Computed values

Cu7Nb in No. 225, (001) in-plane biaxial strain of -0.8% / PBEsol / avg. in-plane stress (+ = tension): -1.209 GPa
wolframite-type TaGaO4 in No. 13, (001)-plane biaxial strain: +3%, cell clamped out of plane / PBEsol / avg. in-plane stress (+ = tension): 12.55 GPa
Cr3Ge in No. 225, (111) in-plane biaxial strain of +0.5% / r²SCAN / avg. in-plane stress (+ = tension): 1.140 GPa
In2Al4PSb5 in Cm, -3.6% biaxial strain in the (001) plane, other dimensions held / PBEsol / avg. in-plane stress (+ = tension): -5.441 GPa
Zn6Fe in No. 225, (111) in-plane biaxial strain of +1% / PBEsol / avg. in-plane stress (+ = tension): 2.173 GPa
Pu4As3P in Pm-3m, +1% biaxial strain in the (001) plane / r²SCAN / avg. in-plane stress (+ = tension): 1.942 GPa
Sc5Ge3 in P63/mcm, +3% biaxial strain in the (0001) plane, other dimensions held / r²SCAN / avg. in-plane stress (+ = tension): 6.777 GPa
hexagonal perovskite NiBaO3, (0001) in-plane biaxial strain of +2% / PBEsol / avg. in-plane stress (+ = tension): 4.019 GPa
ferroelectric orthorhombic ZrO2, (010) in-plane biaxial strain of +3% / r²SCAN / avg. in-plane stress (+ = tension): 9.032 GPa
BiO2 in No. 15, (100) in-plane biaxial strain of +3% / r²SCAN / avg. in-plane stress (+ = tension): 4.940 GPa
Mo2W2SeTe7 in No. 8, (100) in-plane biaxial strain of +2% / r²SCAN+rVV10 / avg. in-plane stress (+ = tension): 3.068 GPa
Rh4ZrY3 in No. 123, (001) in-plane biaxial strain of +1% / PBEsol / avg. in-plane stress (+ = tension): 2.006 GPa
YbKBr3 in No. 221, (111) in-plane biaxial strain of +1.5% / r²SCAN (remark: 4f levels left out) / avg. in-plane stress (+ = tension): 0.497 GPa
COS in R3m, +1% biaxial strain in the (10-10) plane / rev-vdW-DF2 / avg. in-plane stress (+ = tension): 0.220 GPa
WZnO4 in No. 13, (010)-plane biaxial strain: +2%, cell clamped out of plane / PBEsol / avg. in-plane stress (+ = tension): 6.887 GPa
Ga4Zn3Sr2Si in No. 115, (001) in-plane biaxial strain of -1.6% / r²SCAN / avg. in-plane stress (+ = tension): -1.329 GPa
Co5NbTi4 in No. 123, (100) in-plane biaxial strain of -0.8% / PBEsol / avg. in-plane stress (+ = tension): -1.436 GPa
RhBiSe in P213, +3% biaxial strain in the (111) plane, other dimensions held / PBEsol / avg. in-plane stress (+ = tension): 6.926 GPa
Sn2Rh3Ba in No. 191, (11-20) in-plane biaxial strain of -3% / HSE06 / avg. in-plane stress (+ = tension): -8.323 GPa
MnN in No. 139, (001) in-plane biaxial strain of -1% / LDA / avg. in-plane stress (+ = tension): -5.683 GPa
ordered Sn0.1875Ge0.75Si0.0625 in No. 160, (0001) in-plane biaxial strain of +1.6% / HSE06 / avg. in-plane stress (+ = tension): 2.288 GPa
PbO2 in No. 62, (010)-plane biaxial strain: +1.5%, cell clamped out of plane / r²SCAN / avg. in-plane stress (+ = tension): 3.300 GPa
CoRhMnSi in No. 216, (001) in-plane biaxial strain of -1% / r²SCAN / avg. in-plane stress (+ = tension): -2.924 GPa
C17H15NO4 in No. 1, (001) in-plane biaxial strain of +2% / r²SCAN+D3(BJ) / avg. in-plane stress (+ = tension): 0.163 GPa
InAl3S4 in P63mc, +3% biaxial strain in the (0001) plane, other dimensions held / rev-vdW-DF2 / avg. in-plane stress (+ = tension): 3.422 GPa
AuK2Rb2Br2Cl in No. 10, (001)-plane biaxial strain: +3.6%, cell clamped out of plane / PBEsol / avg. in-plane stress (+ = tension): 0.971 GPa
Sc6SnTe10 in No. 166, (0001)-plane biaxial strain: +3%, cell clamped out of plane / rVV10 / avg. in-plane stress (+ = tension): 2.365 GPa
CrAu3 in Pm-3m, +1% biaxial strain in the (001) plane / PBEsol / avg. in-plane stress (+ = tension): 1.005 GPa
Sn3MgPbSe2Te3 in No. 38, (001) in-plane biaxial strain of +0.5% / PBEsol / avg. in-plane stress (+ = tension): 0.669 GPa
Sc4Ba3O9 in No. 148, (0001) in-plane biaxial strain of -1% / r²SCAN / avg. in-plane stress (+ = tension): -3.014 GPa
InAlGa6SrBa in No. 44, (010) in-plane biaxial strain of +2% / PBEsol / avg. in-plane stress (+ = tension): 1.745 GPa
Zn4Cd2STe2Se3 in No. 8, (001)-plane biaxial strain: -3%, cell clamped out of plane / r²SCAN / avg. in-plane stress (+ = tension): -4.561 GPa